Calculations on the band of the Si-O stretch of OH bonded to Si (mixed with the Si-O stretch of O bonded to Hf and Si; 2 modes per cell) at the reacting site after the step O-H* + O-Hf(C5H5)(NMe2)2* → (O)2Hf(C5H5)(NMe2)* + HNMe2 (earlier: HfCp(NMe2)3 binds at O-H and loses NMe2 as HNMe2) on amorphous SiO2 with 4.1 OH/nm² (supercell cross-section 1.5 nm²) with rev-vdW-DF2 (remark: such values missed their lab check in r2SCAN+rVV10; one small patch, and a learned potential made the glass; the product may have lower forms) yield an intensity-weighted band center in the harmonic approximation of 943 cm⁻¹.
With r²SCAN, we obtain for interstitial O near the interface of Al2O3 on cation-terminated In0.5Ga0.5As(001) (0.7 Å into the In0.5Ga0.5As from interface 2, the lower cation-terminated (001) face of In0.5Ga0.5As against Al2O3, bonded to 1 Al + 1 Ga + 1 In at charge 0, bonded to 1 Al + 1 Ga at charge -2) (remark: one site in one model; one charge is only metastable; the defect moves or rebonds away from this site; the same calculation in HSE06 missed its lab check) an ε(0/-1) − E_VBM, In0.5Ga0.5As of 0.96 eV.
With PBEsol (partly with r2SCAN force constants) + T-matrix and Boltzmann transport, we obtain for Br incorporated on the O sublattice (Br(O)) in IGZO (ZnInGaO4) in R3m, no. 160 (ordered cell, site: O (nearest neighbors 1 Ga, 3 Zn), charge state: +1, defect conc.: 1e20 cm^-3, carrier scattering excluded, directional avg.) (remark: the same calculation in r2SCAN missed its lab check on dopants that give free carriers; the defect's scattering is probably a little low; the real, disordered material conducts heat much less well) a 300 K lattice thermal conductivity with phonon MFPs boundary-limited to 20 nm of 4.62 W m-1 K-1, a 300 K lattice thermal conductivity with phonon MFPs boundary-limited to 100 nm of 7.42 W m-1 K-1 and a 300 K lattice thermal conductivity with phonon MFPs boundary-limited to 1000 nm of 12.0 W m-1 K-1.
Calculations on diffusion of the Si self-interstitial along the coincidence interface of B20 CoSi(001) with bcc Ta(110) (6:15 interface supercell, azimuthal rotation 1°, misfit strain of 2.7% and -3.2% taken up by Ta) with RPBE (remark: the same calculation in r2SCAN missed its lab check; an idealized interface; not relaxed in its magnetic state; the defect's lowest form includes an antisite, and might come apart; the interface was relaxed in a higher electronic state) yield an E_seg relative to the same defect in bulk CoSi (negative = bound) of -4.21 eV.
Calculations on an O atom (neighbours Zn at 2.04 Å (which has 4 O), In at 2.17 Å (5 O), In at 2.18 Å (5 O), In at 2.50 Å (5 O); 2.21 Å from the defect) at an O vacancy (charge +2; the missing O was bonded to 3 In and 1 Zn; nearest metals Zn at 2.1 Å, In at 2.4 Å, In at 2.5 Å, In at 3.0 Å and Zn at 3.7 Å) in amorphous oxide of In and Zn in the atomic ratio 2:1 with r2SCAN with half a core hole (remark: such values missed their lab check; a learned potential made the glass; includes a lasting rearrangement of the glass) yield an O K-edge absorption onset shift relative to the same atom without the defect of -0.07 eV and a defect-induced shift of the same atom's O K-edge absorption centroid of -0.14 eV.
With rev-vdW-DF2, we obtain for an ordered monolayer of the phosphonic acid C7H9O3P (R-PO(OH)2 → RPO3H* + ½ H2, R = benzyl) on bare Rh(111) (4.6 molecules per nm², 2 per cell) (remark: this kind of calculation missed its lab check; such changes were mostly too negative) a work function change upon coating of -1.87 eV.
Calculations on the Si–Mg complex (Si(C)–Mg(C)) in diamond (carbon) (charge -1, spin 1/2, about Cs symmetry, nucleus: C with 4 C at 1.49 to 1.58 Å, 2.2 Å from the atom with the most spin, mean of 2 alike) with r2SCAN on HSE06 geometries yield a spin density integrated over the atom's Voronoi cell of 0.019 electrons.
Calculations on a Ga atom (bonded to 5 O; 2.75 Å from the defect) at interstitial H (charge -1; as H on metal; nearest metals Ga at 1.5 Å, Ga at 2.6 Å, Ga at 2.8 Å, Ga at 3.1 Å and Zn at 3.1 Å) in amorphous oxide of Ga and Zn in the atomic ratio 2:1 with r²SCAN (remark: not checked against measurements; a learned potential made the glass; usually not the lowest form at this charge; includes a lasting rearrangement of the glass; without the cell's charged background, about 0.2 eV higher per unit of positive charge; with the core hole its sign may differ) yield a Ga 1s binding energy shift without final-state effects, relative to the Ga average in the defect-free film of 0.19 eV and a defect-induced initial-state shift in the Ga 1s binding energy of the same atom of -0.28 eV.
Calculations on gaseous Al(iPr)3 (name: triisopropylaluminium) with binary-encounter-Bethe (BEB) theory on G0W0 levels//ωB97X-D3(BJ) (remark: this method missed its lab check) yield a maximum total EI cross section of 31.0 Å².
Calculations on the Ge(OH)2F-GeH3 + CH3COOOH reaction (aqueous Ge-Ge oxidation, cluster model of Ge) (stepwise oxidation mechanism, 3 additional explicit waters, etchant concentration 1 mol/L) with r2SCAN-D4/SMD//B3LYP-D4 (remark: this method missed its lab check) yield a ΔG of the reactant complex vs. separated reactants (25 °C) of 14.5 kJ mol⁻¹, a free energy of activation from the separated reactants to the first transition state at 25 °C (Ge–O bond formation with 2 hydrogen transfers) of 47.5 kJ mol⁻¹, a G_rel of the 1st intermediate (adduct, T = 25 °C, referenced to separated reactants) of 25.1 kJ mol⁻¹, a G_rel(TS2) at 25 °C (Ge–O bond making, isolated reactants = 0) of 46.9 kJ mol⁻¹, a relative Gibbs energy of the adduct INT2 (25 °C, separated reactants as zero) of 33.6 kJ mol⁻¹ and a Gibbs energy of the third transition state relative to the separated reactants (Ge-O forms, Ge-Ge breaks and O-O breaks, 25 °C) of 50.8 kJ/mol.
Calculations on Al incorporated on the Ge sublattice (Al(Ge)) in alpha-quartz germanium(IV) oxide in P3_121, no. 152 (charge +1, spin 1, about C2 symmetry, nucleus: O with 1 Al at 1.84 Å and 1 Ge at 1.86 Å, with the most spin, mean of 2 alike) with HSE yield a net p-electron spin within the atom's projector augmented-wave sphere of 0.690 electrons.
With r²SCAN, we obtain for a Si vacancy with added 3 H near the interface of HfO2/SiO2 on Si(001) (d = 3.0 Å into Si, interface 1: upper Si(001)/SiO2) (remark: one site in one model; a nearby site is lower; a lower state of another sort isn't counted; not checked against measurements) a binding energy of 3 H relative to free atoms (positive = bound), in charge state +1 before and after of 9.48 eV, a binding energy of 3 H relative to free atoms (positive = bound), in charge state 0 before and after of 9.46 eV, a binding energy of 3 H relative to free atoms (positive = bound), in charge state -1 before and after of 9.09 eV, a dissociation energy into 3 free H atoms, Fermi level at the VBM of Si of 9.48 eV and an energy gained on binding 3 isolated hydrogen atoms, Fermi level at mid-gap of Si of 9.43 eV.
Calculations on the bound Ar–vacancy pair, with the vacancy on the Ni site, in Al3Ni2 in P-3m1, no. 164 (Ar coordinated by 6 Al and 1 Ni, host Al displaced from the lattice sites) with r²SCAN yield a shortest Ar-Al interatomic distance of 2.45 Å, a shortest Ar-Ni interatomic distance of 2.90 Å, an off-center displacement of Ar from the vacancy at the nearest ideal Al site of 1.19 Å and a distance from Ar to the nearest Ni vacancy of 1.4 Å.
With rev-vdW-DF2, we obtain for the Si3H8* + I* → SiH3SiH2SiH2* + HI* step on the (110) facet of tetragonal-phase MoSi2 with Mo/Si termination (remark: this method missed its lab check; an adsorbate has partly split) a transition-state energy relative to the separately adsorbed reactants of 1.10 eV.
Calculations on a free-standing wire, 1.34 nm across and running along [0001], of tantalum(III) nitride (TaN) in P-6m2, no. 187 (38-atom Ta19N19 repeat unit) with r²SCAN yield a N_broken/N_bulk for bonds no longer than 2.67 Å in the ideal cut of 14 % and a ratio of undercoordinated to total atoms N_uc/N_tot for the ideal bulk truncation of 39 %.
With r²SCAN, we obtain for Rh incorporated on the Hf sublattice (Rh(Hf)) in ordered Hf0.5Zr0.5O2 in Pc, no. 7 (spin magnetic moments of 0 and 1 μB in charge states -3 and -4, respectively, metastable in charge state -3) (remark: it has rearranged away from the named sites; one charge is never the lowest (negative U); the host also self-traps holes; such energies were too low in their lab check) a vertical optical emission energy, defect to valence band, charge -4 before capture of 2.43 eV.